Simulation summary

Formula; Symmetry; Theory; Band center of the strongest IR absorption [cm⁻¹]; Integrated molar absorption coefficient of the strongest IR band [km/mol]; sum of IR intensities [km/mol]; Wavenumber of the highest-lying longitudinal polar phonon [cm⁻¹]; experimental value
AgNiScF6; P-31c; r²SCAN+U and HSE06; 369; 633; 2502; 567; -
Zn2WO4; C2/c, no. 15; r²SCAN+U; 607; 2057; 6985; 878; -
MgHgTe2; Pmn21, no. 31; r²SCAN+rVV10 and r²SCAN; 244; 205; 832; 274; -
Ag5CuF8; I-4; r²SCAN and HSE06; 431; 564; 2525; 460; -
W2MoSe2S4; P-6m2, no. 187; r²SCAN+rVV10 and r²SCAN; 294; 97.7; 116; 433; -
K2ZnO2; Ibam; DFT-r2SCAN; 328; 635; 1824; 485; -
RbLiZn2O3; P42/mnm, no. 136; DFT-r2SCAN; 405; 692; 3136; 635; -
brucite magnesium hydroxide; P-3m1, no. 164; r²SCAN+rVV10 and r²SCAN; 410; 1081; 2200; 3844; -
Cs4SnO4; P21/c, no. 14; r²SCAN+rVV10 and r²SCAN; 583; 559; 3572; 644; -
2H-aluminum nitride; -; DFT-r2SCAN; 677; 1350; 2110; 924; zone-centre LO phonon 890 cm⁻¹ (hexagonal, single crystal, A1, infrared spectroscopy)
MnAlSi; Pnma, no. 62; DFT-r2SCAN; 321; 1207; 4805; 520; -
germania; Ima2, no. 46; DFT-r2SCAN; 852; 465; 1740; 1014; -
O3-NaScO2; -; DFT-r2SCAN; 304; 2441; 2970; 659; -
Ag2AlSbTe4; I-4, no. 82; r²SCAN+rVV10 and r²SCAN; 292; 500; 1527; 300; -
orthorhombic perovskite praseodymium gallate; -; DFT-r2SCAN; 272; 540; 4231; 653; -
strontium chlorapatite (Sr5(PO4)3Cl); -; DFT-r2SCAN; 1015; 4636; 11839; 1102; -